Calculated properties

Q: What does r2SCAN give for InP in F-43m (in shear on (110) along [1-10], other stresses relaxed)?
A: The strain energy (at 42% shear strain) is 262.6 meV/atom, the strain energy (at 45.5% shear strain) is 300.7 meV/atom, the strain energy (at 49% shear strain) is 340.2 meV/atom, the strain energy (at 52.5% shear strain) is 380.4 meV/atom and the strain energy (at 56% shear strain) is 421.7 meV/atom.

Task: estimate the HSE06 on r2SCAN+rVV10 geometries result for B-doped wurtzite AlN with B on 25% of cation sites, filling adjacent (0001) planes one after another (Al36B12N48 cell at zero stress, uniform ferroelectric switching through the h-BN-like structure).
Answer: calculated band gap (at the transition state) 4.25 eV